- ScAl2N3 (P3m1), neutral aluminum vacancy defect (site 2 of 4), 48-atom supercell: r²SCAN net spin magnetic moment per cell 3 μ_B, maximum spin magnetic moment on a single atom 0.633 μ_B
- ilmenite-type magnesium metagermanate (R-3), niobium incorporated on the germanium sublattice, site fraction 1/8: DFT-LDA net spin magnetic moment per cell 0.927 μ_B, maximum spin magnetic moment on a single atom 0.365 μ_B
- MgVI4, neutral iodine vacancy defect (next to 2 Mg and 1 V) in a sheet, 36-atom supercell: GGA-PBEsol net spin magnetic moment per cell 19 μ_B, maximum spin magnetic moment on a single atom 2.991 μ_B
- pseudo-hollandite TlCr5S8, neutral sulfur vacancy defect (site 1 of 4), 28-atom supercell: GGA-PBEsol (remark: not the ground state; doubtful: it relaxed to a cell whose proportions differ from the given one's by over 8%) net spin magnetic moment per cell 30 μ_B, maximum spin magnetic moment on a single atom 2.768 μ_B
- Cu4P3Se4 (P-1), sulfur incorporated on the phosphorus sublattice (site 2 of 3), site fraction 1/12: r²SCAN net spin magnetic moment per cell 1 μ_B, maximum spin magnetic moment on a single atom 0.389 μ_B
- 2H-copper aluminum oxide (P6_3/mmc), tantalum incorporated on the copper sublattice, x_Ta = 25%: GGA-PBEsol (remark: doubtful) net spin magnetic moment per cell 0.380 μ_B
- wurtzite CdS (P63mc), Cu substituting for Cd, 1 in 18: GGA-PBEsol (remark: doubtful) net spin magnetic moment per cell 0.256 μ_B, maximum spin magnetic moment on a single atom 0.092 μ_B
- Cs6Tl3Ti3Br16Cl2 (Cm), near configuration: r²SCAN net spin magnetic moment per cell 3 μ_B, maximum spin magnetic moment on a single atom 0.919 μ_B